Computed values

InAl2As2Sb (Imm2) (on the lattice of GaAl2As2Sb) was studied in PBEsol, where its softest optical mode frequency at q = 0 (negative if unstable) equals 40.51 cm⁻¹.
TiCr6Ge6 (P6/mmm) was studied in PBE, where its largest local magnetic moment (spin contribution) equals 0.000 Bohr magnetons.